Computed values

| compound | space group | system | method | remark | result |
|---|---|---|---|---|---|
| monoclinic HfO2 | P21/c | (Zr_Hf + C_O) complex, charge +1, spin 1/2, on the O site with 3 Hf at a mean 2.08 Å, about C1 symmetry, nucleus: O with 1 C at 1.45 Å, 2 Hf at 2.21 Å and 1 Zr at 2.22 Å, 1.45 Å from the atom with the most spin | r²SCAN on HSE06 geometries | in a test radical the isotropic part was over 25% off the all-electron value | isotropic hyperfine interaction with the oxygen-17 nucleus -22.0 MHz; anisotropic ¹⁷O hyperfine coupling constant b (A∥ = a + 2b) -11.4 MHz |
| α-Al2O3 | - | (H_i + La_Al) complex, charge 0, spin 1/2, about C1 symmetry, nucleus: O with 4 Al at 1.87 to 1.97 Å and 1 H at 2.02 Å, 2.02 Å from the atom with the most spin | PBEsol on HSE06 geometries | this charge is never the stable one | isotropic hyperfine interaction with the oxygen-17 nucleus -40.2 MHz; anisotropic ¹⁷O hyperfine coupling constant b (A∥ = a + 2b) -10.4 MHz; oxygen-17 quadrupole coupling constant (QCC) 2.11 MHz; site spin magnetisation (Voronoi-cell integration) 0.060 electrons |